Computed values

We ran TASK on an O vacancy near the interface of amorphous HfO2 on amorphous Al2O3 (4.1 Å into the amorphous Al2O3 from interface 1, at a site bonded to 3 Al) (remark: one site in one model; a metastable level in HSE06; a nearby site is lower; a lower state of another sort isn't counted; not converged with the cell's size; a lower structure may be missing; the same calculation in HSE06 missed its lab check) and found that its thermodynamic transition level ε(+2/+1) relative to the valence band maximum of amorphous HfO2 is 3.65 eV.
We ran r2SCAN on an O vacancy decorated with NH near the interface of amorphous HfO2 on amorphous SiO2 (in the amorphous HfO2, 0.3 Å away from interface 1) (remark: one site in one model; one charge is only metastable; the glass itself may hold the carrier; the same calculation in HSE06 missed its lab check) and found that its thermodynamic transition level ε(0/-1) relative to the valence band maximum of amorphous HfO2 is 4.53 eV.